First-principles data

compound, space group, case, method, remark, result
In2BiSbS2, "Cm, no. 8", uniaxial strain ∥ [010]: -3%, vdW-DF3-opt1, -, calculated band gap E_g 0.6 eV
Mg3RhCu2, "P-3m1, no. 164", -, r²SCAN, -, density of states within about 0.2 eV of the Fermi energy 0.373 states/eV per atom; intraband plasma frequency ω_p (isotropic average) 6.813 eV; unscreened plasma energy in the basal plane 6.750 eV; free-carrier plasma energy in the c direction 6.939 eV; ⟨ρλ⟩ (orientational average) 9.122 10⁻¹⁶ Ω m²; basal-plane ρλ 9.249 10⁻¹⁶ Ω m²
La3CuGe3, "Imm2, no. 44", "(001) biaxial strain, ε = -3%", MACE-MPA-0 (machine-learned potential), -, cell volume per atom 24 A^3/atom
IrPtGeSi, "Pmn21, no. 31", -, r²SCAN, -, ρ(300 K) 22 micro-ohm cm
Cd2SnPbSb4, "I-4, no. 82", -, MACE-MPA-0 (machine-learned potential), -, cell volume per atom 37 A^3/atom
CdSc2O, R3m, -, MACE-MPA-0 (machine-learned potential), -, ΔH_f -1.6 eV per atom
MgCd3STe3, Amm2, -, HSE06, -, calculated minimum direct band gap 1.456 eV
Ca2OS, "R-3m, no. 166", -, PET-OMat-S (machine-learned potential), without LO-TO splitting, maximum zone-center phonon frequency (no LO-TO splitting) 340 1/cm
ordered HgS0.25Se0.5Te0.25, "R3m, no. 160", -, HSE06, -, cell volume per atom 30 A^3/atom
RhZn2In, "I-4m2, no. 119", -, PBEsol, -, bulk modulus K 137 GPa
TaPd2Pt, "P4/mmm, no. 123", -, MACE-MPA-0 (machine-learned potential), -, cell volume per atom 16 A^3/atom
ZrTiMoN3, "Imm2, no. 44", -, PBEsol, -, density of states within about 0.2 eV of the Fermi energy 0.434 states/eV per atom; intraband plasma frequency ω_p (isotropic average) 5.127 eV; ⟨ρλ⟩ (orientational average) 9.288 10⁻¹⁶ Ω m²
HfZrS4, P-3m1, +0.75% biaxial strain in the (0001) plane, B3PW91, -, calculated minimum direct band gap 2.699 eV
YInSe2, R3m, -, BEEF-vdW, -, cell volume per atom 30 A^3/atom
Pd4InGaAl4, C2/m, at 9 GPa, PBEsol, -, lowest Γ-point phonon frequency excluding acoustic modes (imaginary reported as negative) 57.68 1/cm
CaPb3Se4, Cmmm, -, r²SCAN, -, ΔH_f -1.1 eV per atom